Computed values

According to r2SCAN+rVV10, non-polar orthorhombic (Pbcn) HfO2 with Sc on 3.12% of the cation sites and H on 1.56% of the anion sites (stress-free, one quasi-random Hf31ScO63H cell) has an effective coordination number of H of 2.9 and a mean bond length of H of 2.173 Å.
At the r2SCAN+rVV10 level, monoclinic (P21/c) HfO₂ where Al occupies 6.25% of the cation sites and H occupies 3.12% of the anion sites (stress-free, one quasi-random Hf30Al2O62H2 cell) shows an effective coordination number of H of 2.3 and a mean bond length of H of 2.046 Å.